Simulation summary

Calculations on Cu₂SbPS₆ [Cm] with PBE0-1/3 (remark: doubtful: it includes the strain energy of another functional's geometry) yield a ΔE_mix vs. C2/m CuPS₃ and C2/m CuSbS₃ of 6.901 meV per atom.